First-principles data

According to HSE, Ga at the Al position adjacent to Zn at the Al position in wurtzite AlN (space group P63mc) (charge 0, spin 1/2, about Cs symmetry, nucleus: N with 3 Al at 1.90 Å and 1 Zn at 2.21 Å, with the most spin) has an isotropic ¹⁴N hfcc of 18.1 MHz, a nitrogen-14 anisotropic hyperfine parameter (A∥ − a)/2 of 29.2 MHz, a CQ(¹⁴N) of 5.27 MHz, an asymmetry of the EFG tensor of 0.01, a local spin population from Voronoi analysis of 0.607 electrons and a spin-up minus spin-down s occupation in the atom's PAW sphere of 0.014 electrons.

According to r2SCAN on HSE06 geometries, C at the B position adjacent to C at the B position in cubic BN (space group F-43m) (charge +1, spin 1/2, about Cs symmetry, nucleus: N with 1 C at 1.45 Å and 3 B at 1.57 to 1.60 Å, 1.45 Å from the atom with the most spin) (remark: in a test radical the isotropic part was over 25% off the all-electron value) has an isotropic ¹⁴N hfcc of -4.31 MHz and a nitrogen-14 anisotropic hyperfine parameter (A∥ − a)/2 of 1.28 MHz.

At the PBEsol on HSE06 geometries level, Ru on Ga's site in wurtzite GaN (space group P63mc) (charge -1, spin 2, about Cs symmetry, nucleus: N with 3 Ga at 1.90 Å and 1 Ru at 2.13 Å, 2.13 Å from the atom with the most spin) (remark: the ground state is unsure) shows an isotropic ¹⁴N hfcc of 3.37 MHz, a nitrogen-14 anisotropic hyperfine parameter (A∥ − a)/2 of 0.76 MHz, a CQ(¹⁴N) of -0.79 MHz and a local spin population from Voronoi analysis of 0.185 electrons.